Simulation summary

Formula  System  Method  Remark  Segregation energy from a substitutional site in bulk Cu (negative if bound) [eV]
Al at the Σ19 (331) symmetric tilt boundary about the [1-10] axis in fcc Cu  solute replacing Cu at 2.3 Å from the GB plane, coverage of 1 atom per 1.11 nm²  r2SCAN  this method missed its lab check  -0.12